Computed values

crystal; symmetry; system; method; net magnetic moment μ [μ_B/atom]
PdMn; Pm-3m; using the NiMn cell parameters; DFT-PBEsol; 2.04
FePtPd2; F-43m; on the lattice of FePtNi2; DFT-PBEsol; 0.85